Simulation summary

When a neutral Sc monovacancy (14-fold site) in rhombohedral AlCu2GaSc4 (No. 166) (cell size N_atoms = 32) is calculated with DFT (PBEsol), the N(E) within ~0.4 eV of EF is 0.771 states/eV per atom. When cubic GaIn3Pt2 (No. 224) is calculated with N12 (remark: doubtful), the N(E) within ~0.4 eV of EF is 0.360 states/eV per atom. We ran DFT (PBEsol) on Co2Ni3 (C2/m) and found that its N(E) within ~0.4 eV of EF is 1.177 states/eV per atom, its spin polarisation near the Fermi level is -65.79 %, its GH is 120.2 GPa, its E_VRH is 308.3 GPa, its largest normal-mode wavenumber at the simulation cell's Brillouin-zone center is 280.0 1/cm and its largest local spin magnetic moment μ_spin is 1.701 Bohr magnetons. Experiment gives Co0.4Ni0.6 (alloy, Fm-3m) a Young's modulus of 199.07 GPa (film, electrodeposited). We ran DFT (r2SCAN) on an In-for-Al substitution (next to 10 Al and 3 Co) in hexagonal Al5Co2 (No. 194) (1 out of 20) and found that its N(E) within ~0.4 eV of EF is 0.267 states/eV per atom. When Ta2NbFe8Ga (P3m1) is calculated with DFT (r2SCAN) (remark: doubtful: the run may have ended in a false, metastable or unconverged electronic or spin state), the N(E) within ~0.4 eV of EF is 0.843 states/eV per atom, the spin polarisation near the Fermi level is 1.14 % and the largest local spin magnetic moment μ_spin is 2.638 Bohr magnetons. We ran r2SCAN+SOC on a Ge-for-As substitution (9-fold site) in hexagonal As4Rh6Sr (No. 187) (1 out of 12) and found that its N(E) within ~0.4 eV of EF is 0.456 states/eV per atom. We ran HSEsol on an In-for-Au substitution in tetragonal Ag3Au (No. 139) (1 out of 8) and found that its N(E) within ~0.4 eV of EF is 0.229 states/eV per atom. We ran DFT (PBEsol) on hexagonal GaNiV (No. 194) and found that its N(E) within ~0.4 eV of EF is 1.081 states/eV per atom. We ran DFT (PBEsol) on a Cl-for-P substitution in tetragonal P2SbTi5 (No. 140) (25% Cl-doped) and found that its N(E) within ~0.4 eV of EF is 0.582 states/eV per atom. When a neutral Ta monovacancy in rhombohedral C2N2TaTi3 (No. 166) (cell size N_atoms = 32) is calculated with DFT (r2SCAN), the N(E) within ~0.4 eV of EF is 0.305 states/eV per atom. We ran WC on a Fe-for-Mn substitution (next to 1 Ag, 5 Mn and 8 Pd) in tetragonal AgMn4Pd5 (No. 123) (25% Fe-doped) (remark: not the ground state) and found that its N(E) within ~0.4 eV of EF is 0.623 states/eV per atom, its spin polarisation near the Fermi level is -50.68 %, its total spin moment per cell is 16.82 Bohr magnetons and its largest local spin magnetic moment μ_spin is 3.956 Bohr magnetons. When neutral antisite Ir on the Al sublattice in rhombohedral Al3IrMo3Pt (No. 146) (cell size N_atoms = 32) is calculated with DFT (r2SCAN), the N(E) within ~0.4 eV of EF is 0.744 states/eV per atom. We ran DFT (PBEsol) on a Sr-for-La substitution in tetragonal LaPRh (No. 109) (1 out of 10) and found that its N(E) within ~0.4 eV of EF is 0.579 states/eV per atom. When substitutional Cr in face-centered cubic iridium (1 out of 27) is calculated with hybrid DFT (HSE06), the N(E) within ~0.4 eV of EF is 0.602 states/eV per atom. We ran mBEEF on HfTaS2Se2 (C2/m) and found that its N(E) within ~0.4 eV of EF is 0.366 states/eV per atom. When tetragonal In3NiSc4 (No. 123) is calculated with r2SCAN+rVV10, the N(E) within ~0.4 eV of EF is 0.530 states/eV per atom, the spin polarisation near the Fermi level is 21.46 % and the largest local spin magnetic moment μ_spin is 0.431 Bohr magnetons.